Simulation summary

Crystal; Symmetry; Method; Interband ε2 (3 eV); Interband ε2 (5 eV)
AgGa2Al9; P4/mmm, No. 123; r²SCAN; 5.4; 1.6